rev-vdW-DF2 run on parallel-stacked bilayer GaSe halfway between the AbbA BccB and AbbA CaaC stackings, stacking listed bottom to top, anions in uppercase, symmetric dual-gate doping, electronic temperature 300 K, fixed atomic positions (remark: not checked against measurements) finished: electronic free energy relative to AbbA BccB stacking with 3×10¹³ electrons per cm² = 14.17 meV per unit cell
rev-vdW-DF2 run on parallel-stacked bilayer InSe halfway between the AbbA BccB and AbbA CaaC stackings, stacking listed bottom to top, anions in uppercase, symmetric dual-gate doping, electronic temperature 300 K, fixed atomic positions (remark: not checked against measurements) finished: electronic free energy relative to AbbA BccB stacking with 3×10¹³ electrons per cm² = 19.53 meV per unit cell